LuPaSe4 in P2/c, #13 by r2SCAN+rVV10 => V/N 29 A^3/atom